{"formula": "Lu4NbV3Si4", "sg": "I-42m", "xc": "r2SCAN", "remark": "doubtful", "density [g/cm³]": 7.995, "mean NN distance [Å]": 2.667, "unit-cell edge length a [Å]": 5.434, "unit cell dimension c [Å]": 14.88, "avg. NN distance at the Lu site (5 neighbors) [Å]": 2.894}
{"formula": "Cs2Sb2SeTe3", "sg": "No. 1", "xc": "r2SCAN", "density [g/cm³]": 4.337, "mean NN distance [Å]": 2.951, "unit-cell edge length a [Å]": 7.356, "b lattice parameter [Å]": 7.697, "unit cell dimension c [Å]": 7.720, "average distance from the Se site to its first coordination shell [Å]": 2.537}
{"formula": "beryllium lithium bromide BeLi2Br4", "sg": "No. 121", "xc": "r2SCAN", "density [g/cm³]": 3.089, "mean NN distance [Å]": 2.293, "unit-cell edge length a [Å]": 5.983, "unit cell dimension c [Å]": 10.29, "avg. NN distance at the Li site (4 neighbors) [Å]": 2.535}
{"formula": "sodium silver zinc sulfide NaAgZnS2", "sg": "No. 156", "xc": "HSE06", "density [g/cm³]": 4.221, "mean NN distance [Å]": 2.544, "unit-cell edge length a [Å]": 4.151, "unit cell dimension c [Å]": 6.865, "avg. NN distance at the Ag site (7 neighbors) [Å]": 2.754}
{"formula": "calcium magnesium carbide Ca3MgC6", "sg": "No. 6", "xc": "r2SCAN", "density [g/cm³]": 2.283, "mean NN distance [Å]": 1.751, "unit-cell edge length a [Å]": 5.732, "b lattice parameter [Å]": 4.097, "unit cell dimension c [Å]": 6.719, "angle β between the conventional lattice vectors a and c [°]": 93.30}
{"formula": "cadmium lanthanum lead oxide CdLa2PbO6", "sg": "No. 146", "xc": "r2SCAN", "density [g/cm³]": 7.515, "mean NN distance [Å]": 2.230, "unit-cell edge length a [Å]": 5.974, "unit cell dimension c [Å]": 14.87, "avg. NN distance at the La site (3 neighbors) [Å]": 2.383}
{"formula": "Sn3Ge3C4", "sg": "R3m", "xc": "r2SCAN", "density [g/cm³]": 5.988, "mean NN distance [Å]": 2.070, "unit-cell edge length a [Å]": 3.126, "unit cell dimension c [Å]": 61.16, "avg. NN distance at the C site (4 neighbors) [Å]": 1.966}
{"formula": "CsNaCl2", "sg": "P4/nmm", "xc": "HSE06", "density [g/cm³]": 2.775, "mean NN distance [Å]": 2.868, "unit-cell edge length a [Å]": 5.176, "unit cell dimension c [Å]": 10.13, "avg. NN distance at the Na site (5 neighbors) [Å]": 2.714}
{"formula": "bismuth scandium fluoride BiScF6", "sg": "No. 148", "xc": "PBEsol", "density [g/cm³]": 4.016, "mean NN distance [Å]": 2.044, "unit-cell edge length a [Å]": 5.968, "unit cell dimension c [Å]": 14.80, "avg. NN distance at the Sc site (6 neighbors) [Å]": 2.013}
{"formula": "PtNiGeSi", "sg": "No. 26", "xc": "r2SCAN", "density [g/cm³]": 10.36, "mean NN distance [Å]": 2.341, "unit-cell edge length a [Å]": 3.520, "b lattice parameter [Å]": 5.937, "unit cell dimension c [Å]": 5.436, "avg. NN distance at the Pt site (10 neighbors) [Å]": 2.680}
{"formula": "intermetallic Mg2NiZn3", "sg": "No. 166", "xc": "r2SCAN", "density [g/cm³]": 5.619, "mean NN distance [Å]": 2.642, "unit-cell edge length a [Å]": 5.027, "unit cell dimension c [Å]": 12.29, "avg. NN distance at the Zn site (6 neighbors) [Å]": 2.512}
{"formula": "HfGe2TiO8", "sg": "No. 44", "xc": "r2SCAN", "density [g/cm³]": 6.628, "mean NN distance [Å]": 1.903, "unit-cell edge length a [Å]": 6.393, "b lattice parameter [Å]": 6.498, "unit cell dimension c [Å]": 6.025, "avg. NN distance at the Ge site (6 neighbors) [Å]": 1.917}
{"formula": "ordered RbBr0.75I0.25", "sg": "No. 65", "xc": "r2SCAN", "density [g/cm³]": 3.357, "mean NN distance [Å]": 3.485, "unit-cell edge length a [Å]": 9.974, "b lattice parameter [Å]": 14.10, "unit cell dimension c [Å]": 4.983, "avg. NN distance at the Rb site (6 neighbors) [Å]": 3.526}
{"formula": "BAl3P3Sb", "sg": "No. 38", "xc": "r2SCAN", "density [g/cm³]": 3.169, "mean NN distance [Å]": 2.220, "unit-cell edge length a [Å]": 3.831, "b lattice parameter [Å]": 7.653, "unit cell dimension c [Å]": 10.95, "avg. NN distance at the B site (4 neighbors) [Å]": 2.187}
{"formula": "copper telluride CuTe", "sg": "No. 160", "xc": "r2SCAN", "density [g/cm³]": 7.381, "mean NN distance [Å]": 2.655, "unit-cell edge length a [Å]": 10.88, "unit cell dimension c [Å]": 3.772, "avg. NN distance at the Cu site (7 neighbors) [Å]": 2.677, "experimental value": "CuTe (orthorhombic, Pmmn): density = 7.09 g/cm³ (298 K)"}
{"formula": "MgGeZn2S4", "sg": "Pmm2", "xc": "HSE06", "density [g/cm³]": 2.947, "mean NN distance [Å]": 2.373, "unit-cell edge length a [Å]": 3.834, "b lattice parameter [Å]": 8.820, "unit cell dimension c [Å]": 5.931, "average bond length from S to its 4 closest atoms [Å]": 2.446}